First-principles data

HfO(C2O4) (C2/c); r2SCAN+rVV10; formation energy from the elements -2.06 eV atom⁻¹
Zr6SnSi2 (P-62m); r²SCAN; formation energy from the elements -0.61 eV atom⁻¹
BaHf5Sn3 (Immm), non-spin-polarized; r²SCAN; formation energy from the elements -0.32 eV atom⁻¹
Ti3N (P42/mnm); r²SCAN; formation energy from the elements -1.09 eV atom⁻¹
MgInN (I-4m2); r²SCAN; formation energy from the elements -0.36 eV atom⁻¹
Sr2VO4F (P21/c); r²SCAN; formation energy from the elements -3.27 eV atom⁻¹
Bi6IrO12 (R-3); r²SCAN; formation energy from the elements -1.18 eV atom⁻¹
CoNiB (Fmmm); r²SCAN; formation energy from the elements -0.22 eV atom⁻¹
Mn2Zn3Sb4 (P-4m2); r2SCAN+rVV10; formation energy from the elements 0.06 eV atom⁻¹
Bi2CoO5 (P1); r2SCAN+U+rVV10; formation energy from the elements -1.24 eV atom⁻¹
CuGaGeP3 (I-42d); r2SCAN+rVV10; formation energy from the elements -0.20 eV atom⁻¹
CrGa (R-3m); r²SCAN; formation energy from the elements -0.02 eV atom⁻¹
Cu2MnHfS4 (Pc); r2SCAN+rVV10; formation energy from the elements -1.00 eV atom⁻¹
CuAl3O5 (Pmn21); r²SCAN; formation energy from the elements -2.79 eV atom⁻¹
Pb3TiO4 (Cm); r2SCAN+U+rVV10; formation energy from the elements -1.86 eV atom⁻¹
SnSi3 (P21/c); r²SCAN; formation energy from the elements 0.07 eV atom⁻¹
SrTa2H6 (Fd-3m); r²SCAN; formation energy from the elements -0.35 eV atom⁻¹
iron(II) oxide (FeO) (I41/acd); r2SCAN+U; formation energy from the elements -1.38 eV atom⁻¹ [expt.: FeO (wüstite, Fm-3m): formation enthalpy = -272 kJ/mol (298.15 K, actual composition about Fe0.95O)]
TiTa3O6 (P6322); r2SCAN+U; formation energy from the elements -2.79 eV atom⁻¹
Ta7B2 (Pmmn); r²SCAN; formation energy from the elements -0.40 eV atom⁻¹
Ag2ScSbO5 (P3); r2SCAN+rVV10; formation energy from the elements -1.75 eV atom⁻¹
YTi4Mn2 (I4/mmm); r²SCAN; formation energy from the elements 0.02 eV atom⁻¹
Bi2TeSe5 (Pm); r2SCAN+rVV10; formation energy from the elements -0.16 eV atom⁻¹
Co3SiC (Cmcm); PBEsol; formation energy from the elements -0.25 eV atom⁻¹
Ca3CSe (Cm); r²SCAN; formation energy from the elements -0.98 eV atom⁻¹
Ni2MoO6 (C222); r2SCAN+U; formation energy from the elements -1.36 eV atom⁻¹
Nd2PdPb (Pmn21); r²SCAN; formation energy from the elements -0.79 eV atom⁻¹
M-yttrium niobate; r²SCAN; formation energy from the elements -3.46 eV atom⁻¹
CaCu3O4 (Pm-3n); HSE06; formation energy from the elements -1.27 eV atom⁻¹
Nb2Te5 (P-3m1); r2SCAN+rVV10; formation energy from the elements -0.35 eV atom⁻¹
triphosphorus pentanitride (P3N5) (Pnnm); r²SCAN; formation energy from the elements -0.25 eV atom⁻¹ [expt.: P3N5 (phase not stated): formation enthalpy = -71.4 kcal/mol, or -0.387 eV/atom (relative to white phosphorus)]
CuInSn2SiN4 (P21/c); r2SCAN+rVV10; formation energy from the elements -0.25 eV atom⁻¹